low-density amorphous InGaZnO4 (4.75 g/cm³), O atom (bonded to 1 In, 1 Ga and 2 Zn; 2.91 Å from the defect) at an O vacancy holding one H (charge +1; as H on metal; the missing O was bonded to 1 Ga and 2 Zn; nearest metals Ga at 1.8 Å, Zn at 2.1 Å, Zn at 2.8 Å, In at 3.1 Å and Ga at 3.7 Å)
functional: LAK on r2SCAN geometries
remark: such values missed their lab check; a learned potential made the glass
¹⁷O quadrupolar coupling constant C_Q: 1.46 MHz